According to MEAM (force field), B2 FeCo (Pm$\bar{3}$m) has a ΔH$_{mix}$ from the Im$\bar{3}$m end members Fe and Co of -68.51 meV atom⁻¹.